DFT results

Compound; Case; Theory; Remark; Segregation energy from a substitutional site in bulk NiAl (negative if bound) (most stable site) [eV]
Ru substituting for Al at the Σ9 (221)[1-10] symmetric tilt grain boundary in CsCl-type NiAl; one solute atom per 0.74 nm²; DFT (PBEsol); not checked against measurements; -0.80
Ru on Ni sites at the coincidence-matched interface of bilayer graphene with NiAl(110); one solute atom per 1.04 nm², matched at 9:20 surface cells, rotated by 30°, graphene strained by 0.8% and -1.2%; rev-vdW-DF2; "not checked against measurements; an idealized interface, with no sites tried inside the graphene"; 0.10
Cl in place of Al at the NiAl(110)/AlN(000-1) (wurtzite, N-terminated) coincidence interface; one solute atom per 0.93 nm², matched at 8:11 surface cells, rotated by 12.4°, AlN strained by 3.7% and -2.7%; RPBE; "not checked against measurements; an idealized interface, with no sites tried inside the AlN; the solute relaxes over 1 Å off that site"; -2.90